Computed values

[r²SCAN] AgAuF2 (I-42d): net moment = 0.00 μB per atom
[r²SCAN] rhombohedral Ca1 H6 Ir1 Rb1 (R3m, #160): net moment = 0.00 μB per atom